Calculated properties

formula; symmetry; case; theory; result; experiment
γ-lithium aluminate; -; (001) face, slab thickness = 6.3 Å; PBE+D3; theoretical Eg 3.89 eV; -
TaN; -; (10-10) film, about 8 Å thick, with Nb for the outermost Ta; PBEsol; theoretical Eg 0.00 eV; -
hcp Cu; P63/mmc; (10-10) surface, 6.6 Å film; r2SCAN; WF 4.64 eV; Cu (phase not stated): work function 4.65 eV (polycrystal or average over low-index faces)
TiHf3N4; Pm-3m, No. 221; vanadium replacing Ti, on 1 of 4 sublattice sites; PBEsol; "density of states N(E) averaged over approximately EF ± 0.4 eV 0.373 states/eV per atom; degree of spin polarisation around EF 5.11 %; total spin magnetic moment of the cell 1.513 μ_B; highest spin moment of any atom 1.483 μ_B"; -